At the a photodiode's simulation (drift-diffusion, with HSE06's gap and AMSET on r2SCAN's bands) level, Sn₇PbO₁₆ in Cmmm shows a photodiode bandwidth of 9.96 GHz, a bandwidth-efficiency product of 9.96 GHz, a saturation current density of 652.1 A/cm² and a quantum efficiency at 355 nm of 100 %.